Computed values

| Compound | Method | Remark | Log10 of the forward rate constant in s⁻¹ (200 °C) | Log10 of the forward rate constant in s⁻¹ (300 °C) | Log10 of the forward rate constant in s⁻¹ (400 °C) | Log10 of the backward rate constant in s⁻¹ (300 °C, per site at unit coverages) |
|---|---|---|---|---|---|---|
| SiClCH3* → CH3* + SiCl* on Ru(0001) | harmonic transition-state theory on optB88-vdW//rev-vdW-DF2 | the same calculation in rev-vdW-DF2 missed its lab check on barriers | 5.0 | 6.3 | 7.2 | 6.2 |